L12 Cu₃Ag by WC (remark: doubtful) -> mean Fermi velocity 8.806 10⁵ m/s
Ga2TeS (space group P4/mmm), at 3 GPa by DFT (PBEsol) -> mean Fermi velocity 9.140 10⁵ m/s
Ni₂TaAl (space group P4/mmm, No. 123) by mBEEF (remark: doubtful) -> mean Fermi velocity 4.660 10⁵ m/s
NiCo₂Mo (space group P4/mmm, No. 123) by DFT (PBEsol) -> mean Fermi velocity 2.152 10⁵ m/s, shear modulus (Hill average) 134.0 GPa, Young's modulus (Hill average) 346.5 GPa, elastic constant C11 406.9 GPa, elastic constant C12 210.7 GPa, elastic constant C13 217.4 GPa
hcp elemental cadmium (space group P6₃/mmc, No. 194), at 3 GPa by rSCAN (remark: doubtful) -> mean Fermi velocity 12.68 10⁵ m/s
TaNbN2 (space group P-3m1), +0.75% biaxial strain in the (11-20) plane by optB88-vdW (remark: doubtful) -> mean Fermi velocity 4.158 10⁵ m/s
IrO₂ (iridium(IV) oxide) (space group R3̄m, No. 166) by r2SCAN+D3(BJ) -> mean Fermi velocity 2.403 10⁵ m/s
CoMoNbTi (space group Imm2, No. 44) by hybrid DFT (HSE06) -> mean Fermi velocity 4.442 10⁵ m/s
RhSrBaGe (space group R3m, No. 160), -1% biaxial strain in the (0001) plane by SG4 (remark: doubtful) -> mean Fermi velocity 2.083 10⁵ m/s
In₂ZnMg (space group R3̄m, No. 166) by AM05 (remark: doubtful) -> mean Fermi velocity 11.58 10⁵ m/s
AuPTe (space group Cm, No. 8), -1.2% uniaxial strain along [010] by WC (remark: doubtful) -> mean Fermi velocity 6.974 10⁵ m/s
α-ditantalum carbide by hybrid DFT (HSE06) (remark: doubtful) -> mean Fermi velocity 5.021 10⁵ m/s
MgCa (space group Pm-3m) by DFT-LDA (remark: doubtful) -> mean Fermi velocity 5.104 10⁵ m/s, Poisson's ratio (Hill average) 0.270
Rh₃Ti (space group Pm3̄m, No. 221), +2.4% biaxial strain in the (110) plane by DFT-LDA -> mean Fermi velocity 3.743 10⁵ m/s
AgPd₂Mg (space group Fm3̄m, No. 225) by DFT (PBEsol) (remark: doubtful) -> mean Fermi velocity 9.452 10⁵ m/s
LiPtSr₂ (space group R3m, No. 160), on the lattice of Sr2PtZn by rMS-RPBEl (remark: doubtful) -> mean Fermi velocity 4.415 10⁵ m/s
AuRuBa₂ (space group R3m, No. 160) by DFT (PBEsol) (remark: doubtful) -> mean Fermi velocity 2.457 10⁵ m/s
Nb3In (space group P4/mmm) by DFT (PBEsol) (remark: doubtful) -> mean Fermi velocity 3.230 10⁵ m/s
GaS (gallium monosulfide) (space group P6₃/mmc, No. 194), started as wurtzite by DFT (PBEsol) -> mean Fermi velocity 6.359 10⁵ m/s
PdSe (palladium monoselenide) (space group P6₃/mmc, No. 194) by LDA (VWN) (remark: doubtful) -> mean Fermi velocity 4.750 10⁵ m/s
GaCoFeV (space group F4̄3m, No. 216), +1.6% uniaxial strain along [001] by DFT-LDA -> mean Fermi velocity 1.447 10⁵ m/s, energy relative to the unstrained cell 0.549 meV/atom, uniaxial stress, positive in tension 0.507 GPa
InCuCo₂ (space group P4/mmm, No. 123) by DFT-LDA (remark: doubtful) -> mean Fermi velocity 1.891 10⁵ m/s
AuV (space group R3̄m, No. 166) by DFT (PBEsol) -> mean Fermi velocity 3.315 10⁵ m/s, energy relative to the P21/m structure 183.9 meV/atom
In₂PSb (space group P4̄m2, No. 115), at 1.5 GPa by DFT (PBEsol) -> mean Fermi velocity 9.960 10⁵ m/s
IrRu (space group P3̄m1, No. 164), -2% biaxial strain in the (0001) plane by vdW-DF -> mean Fermi velocity 4.924 10⁵ m/s, energy relative to the unstrained cell 21.25 meV/atom, mean in-plane stress, positive in tension -12.56 GPa
L12-ordered PtFe₃, spins 120° order by DFT (PBEsol) -> mean Fermi velocity 1.185 10⁵ m/s, largest spin moment on one atom 2.089 μB [experiment: PtFe3 (ordered fcc, Pm-3m): ordered moment 2.7 μB (for Fe)]
InBi (indium monobismuthide) (space group P6̄m2, No. 187) by DFT-LDA -> mean Fermi velocity 9.349 10⁵ m/s
L10 CuAu, +1.6% uniaxial strain along [110], other dimensions held by HSEsol (remark: doubtful) -> mean Fermi velocity 10.99 10⁵ m/s
GaAlNBi (space group P3m1, No. 156) by OFR2 (remark: doubtful) -> mean Fermi velocity 8.137 10⁵ m/s
CsCl-type PdMn by DFT (r2SCAN) (remark: not the ground state; doubtful) -> mean Fermi velocity 5.421 10⁵ m/s
HgPbTe₂ (space group Amm2, No. 38) by rev-vdW-DF2 (remark: doubtful) -> mean Fermi velocity 4.165 10⁵ m/s
InCuAuZr (space group F4̄3m, No. 216) by hybrid DFT (HSE06) (remark: doubtful) -> mean Fermi velocity 7.737 10⁵ m/s